hexagonal LaNi2Zn3 in No. 191
functional: RPBE
remark: −0.49 eV and −0.28 eV on other faces
ΔE_H (RPBE): -0.48 eV